Calculated properties

Crystal  Space group  Case  Functional  m_Re at the TS [μB]  Defect relaxation volume in the saddle-point configuration [Å^3]  Shortest Re–Ti separation in the transition-state geometry [angstrom]  Shortest Re–N separation in the transition-state geometry [angstrom]
Ti<sub>2</sub>N  P4<sub>2</sub>/mnm  Re<sub>i</sub> migration  r2SCAN  0  15.6  2.22  2.34